Simulation summary

InP (F-43m) with Si on 3.7% of the P sites (7.3×10²⁰ cm⁻³), periodic array of neutral dopants, at the undoped r2SCAN+rVV10 lattice, no spin-orbit coupling by LAK on r2SCAN geometries (remark: not checked against measurements) => Fermi level position below the VBM in a rigid-band model of the undoped host with the same number of holes 0.185 eV, N(EF) of the undoped host with rigid bands at the same hole concentration 6e+21 per eV per cm³
4H-SiC (P63mc) with B on 2.78% of the Si sites (1.3×10²¹ cm⁻³), periodic array of neutral dopants, site beside 4 C (hexagonal), at the undoped r2SCAN lattice, site symmetry 3m, no spin-orbit coupling by LAK on r2SCAN geometries (remark: not checked against measurements; another form is close in energy, and other methods may prefer it) => Fermi level position below the VBM in a rigid-band model of the undoped host with the same number of holes 0.200 eV, N(EF) of the undoped host with rigid bands at the same hole concentration 1e+22 per eV per cm³
GaN (hexagonal, P63mc) with 2.78% Mg occupancy on the Ga site (1.2×10²¹ cm⁻³), regularly spaced neutral dopants, constrained to the pristine r2SCAN cell, no SO coupling by DFT-r2SCAN (remark: not checked against measurements) => distance of EF below the VB edge 0.135 eV, energy difference between the conduction band edge and the Fermi level (Ec − EF) 2.496 eV
cubic SiC (3C, F-43m) with 6.25% of the silicon atoms replaced by indium (3.0×10²¹ cm⁻³), regularly spaced neutral dopants, constrained to the pristine r2SCAN cell, no SO coupling by TASK on r2SCAN geometries (remark: not checked against measurements) => Fermi level position below the VBM in a rigid-band model of the undoped host with the same number of holes 0.274 eV, N(EF) of the undoped host with rigid bands at the same hole concentration 1.5e+22 per eV per cm³